- Ti4RhAg, (110) film, roughly 8 angstroms thick: HISS (remark: doubtful: the cells may be in different spin or electronic states, so their differences needn't come from the stated change) E_vac − EF 4.11 eV
- Cd2Si2SbAs3 in C2, no. 5: PBEsol hole conductivity effective mass (directional harmonic mean) 0.071 mₑ, Hill-averaged shear modulus GH 29.46 GPa, Young's modulus (Voigt–Reuss–Hill average) 76.37 GPa, frequency of the highest optical mode at Γ in the computed cell 371.1 1/cm, ΔH_mix relative to CdSiAs2 (I-42d) and CdSiSb2 (I-42d) 13.20 meV atom⁻¹, Poisson's ratio νH in the Hill approximation 0.296
- HfTaMn2(110) surface in P4/mmm, no. 123, 6.5 Å thick film: LDA (remark: doubtful: it includes the strain energy of another functional's geometry) E_surf 3.17 J/m²
- gamma-Nb5Si3, Rh substitutional on Nb (8-fold site), 1/20 substitution: optB86b-vdW (remark: doubtful: it includes the strain energy of another functional's geometry) substitution energy 0.33 eV
- Sc3Pd7(100) surface in C2/m, no. 12, 21.1 Å thick film: r2SCAN+SOC E_vac − EF 3.63 eV
- LiSbS in P21/m, no. 11: PBEsol (remark: doubtful: it includes the strain energy of another functional's geometry) formation enthalpy -0.75 eV per atom
- FrCuO in Cmcm, (100) surface, 9.1 Å film: HSE06 theoretical Eg 1.53 eV
- CaTiF6(001) surface in Fm-3m, no. 225, 12.3 Å thick film: HSE06 average distance from each atom to its closest neighbor 1.907 Å, separation of the film's two opposite outermost atomic planes 12.00 Å, shortest interatomic contact 1.777 Å
- LiNbO3-type ZnTiO3, Ta substitutional on Ti, 1/14 substitution: r2SCAN lattice constant a 5.095 Å, cell parameter along the c axis 13.76 Å, mean distance between the dopant and its 3 nearest neighbours 1.921 Å, atomic volume change ΔΩ/Ω0 0.555 %
- MgAu8Al2 in P-1, no. 2, neutral Au vacancy (13-fold site), vs. pure elements, 33 atoms/cell: SevenNet-0 (machine-learned potential) ΔEf 0.22 eV
- Li2Cu2TeO6 in C2/m, no. 12, neutral Cu vacancy, cell size N_atoms = 33: r2SCAN+D3(BJ)-ATM net magnetic moment of the simulation cell (spin only) 1 μB, maximum local spin moment 0.666 μB
- SrZrO3 in Pnma, no. 62, C substitutional on O (site 1 of 2), 1/24 substitution: HSE06 lattice constant a 5.818 Å, lattice parameter b 8.321 Å, cell parameter along the c axis 5.773 Å, mean distance between the dopant and its 2 nearest neighbours 2.261 Å, atomic volume change ΔΩ/Ω0 1.357 %